{"compound": "BeMnO2", "space_group": "P-4m2", "system": "compare: mixture", "method": "PBE", "volume per atom (PBE) [Å³ per atom]": 9.28, "PBE formation energy [eV per atom]": -1.968, "highest PBE-calculated magnetic moment on any atom [Bohr magnetons]": 3.42}
{"compound": "iron dioxide", "space_group": "R3, #146", "method": "r²SCAN", "density [g/cm³]": 4.89, "energy above the lowest-energy combination of other phases [meV/atom]": 85, "cohesive energy (E_coh) [eV per atom]": 4.78}
{"compound": "MgFeO2(OH)2", "space_group": "P1, #1", "method": "r²SCAN+rVV10", "average volume per atom [Å³ per atom]": 8.0}
{"compound": "Ta3Sn", "space_group": "Pm-3n, #223", "method": "r²SCAN", "formation enthalpy [eV per atom]": -0.08}
{"compound": "CeOs2Si2", "space_group": "I4/mmm, #139", "method": "PBE", "bulk modulus [GPa]": 164}
{"compound": "Ni3CdH", "space_group": "Pm-3m, #221", "method": "r²SCAN", "total magnetic moment per atom [μ_B/atom]": 0.15}
{"compound": "Zr(BH4)4", "space_group": "P-43m, #215", "method": "r²SCAN+rVV10", "theoretical direct band gap [eV]": 5.42}
{"compound": "Pb2CoTeO6", "space_group": "R-3, #148", "method": "r²SCAN+U", "total magnetic moment per atom [μ_B/atom]": 0.00}
{"compound": "FeRuSi", "space_group": "P3m1, #156", "method": "r²SCAN+rVV10", "density [g/cm³]": 8.57, "energy above the lowest-energy combination of other phases [meV/atom]": 17, "cohesive energy (E_coh) [eV per atom]": 5.92, "total DOS at the Fermi energy [per eV per atom]": 0.20}
{"compound": "titanium borate", "space_group": "C2/c, #15", "method": "r²SCAN+U", "current spin polarization P (maximized over direction) [%]": 0.0, "max. AM spin splitting [eV]": 0.00, "avg. altermagnetic splitting ΔE_avg [eV]": 0.000, "stabilization energy of the best altermagnetic state over the best non-altermagnetic state [meV per magnetic atom]": -8.0}
{"compound": "Cs2KNbSn5", "space_group": "Cmcm", "method": "r²SCAN", "largest site-resolved magnetic moment [Bohr magnetons]": 0.03, "μ_0M_s [T]": 0.01, "Fermi-level spin polarization magnitude [%]": 2}
{"compound": "Si4BC4S", "space_group": "P3m1, #156", "method": "r²SCAN+rVV10", "density [g/cm³]": 3.06, "energy above the lowest-energy combination of other phases [meV/atom]": 15, "cohesive energy (E_coh) [eV per atom]": 6.29}